At the DFT (PBEsol) level, Fr₂NaGaClF₅ in I4mm, #107 (remark: doubtful) shows a hole mass (harmonic mean over directions) of 0.984 m_e.
According to DFT (LDA), In₂Al₅P₇ in R3m, #160 has a hole mass (harmonic mean over directions) of 0.404 m_e.
According to DFT (r2SCAN), CsAgF₂ in R3̄m, #166 (remark: doubtful) has a hole mass (harmonic mean over directions) of 4.587 m_e.
According to DFT (r2SCAN), CsNaAu₂F₈ in Imm2, #44 (remark: doubtful: it relaxed to a cell whose proportions differ from the given one's by over 8%) has a hole mass (harmonic mean over directions) of 2.361 m_e.
At the TASK level, Rb₂NaLiSe₂ in P4̄m2, #115 shows a hole mass (harmonic mean over directions) of 1.308 m_e.
According to DFT (PBEsol), Al6P2As3Sb in P-4m2 (remark: doubtful) has a hole mass (harmonic mean over directions) of 0.394 m_e.
At the DFT (LDA) level, Pb₂CdS₂Se in P3̄m1, #164 shows a hole mass (harmonic mean over directions) of 0.504 m_e.
At the DFT (r2SCAN) level, BaMg2O3 in P-3m1 (remark: doubtful: two programs disagree under PBEsol) shows a hole mass (harmonic mean over directions) of 1.015 m_e.